Simulation summary

a Si dangling bond (backed by two Si and one O) near the interface of SiO2 on Si(001), 1.2 Å into the Si from interface 1, total charge 0, reaction: Si• + NH3 → Si-NH2 + H by HISS (remark: one path at one site in one model; the released atom ends up bonded, not free; an end point may not be fully relaxed; the path dips below its end; not checked against measurements) => final-state energy relative to the isolated neutral dangling bond and gas-phase NH3 -0.12 eV